{"compound": "bixbyite Y₂O₃", "system": "aluminum–hafnium defect pair (Al(Y)–Hf(Y)), charge 0, spin 1/2, on the Y site with 6 O at a mean 2.28 Å and the Y site with 6 O at a mean 2.28 Å, about C1 symmetry, nucleus: Y with 6 O at 2.24 to 2.52 Å, with the most spin", "method": "r2SCAN on HSE06 geometries", "remark": "hardly checked against measurements for such a metal; the orbital term is left out, and may be large; the isotropic part lacks core polarization", "isotropic ⁸⁹Y hyperfine coupling a [MHz]": -58.7, "axial ⁸⁹Y hyperfine coupling b (A∥ = a + 2b) [MHz]": -2.08}